r2SCAN run on zircon (ZrSiO4), P dopant on a Si site complexed with an Y dopant on a Zr site, charge 0, atom: P with 4 O at 1.53 to 1.55 Å, part of the defect finished: Bader charge of P (ground state) = 3.75 e